Calculated properties

We ran r²SCAN on the (101) surface of CdCoOS [P4/nmm] (10.2 Å film) and found that its maximum spin magnetic moment on a single atom is 2.562 μB.

When the (100) surface of Al5Ti2 [C2/m] (11.3 Å film) is calculated with LDA, the WF is 3.83 eV.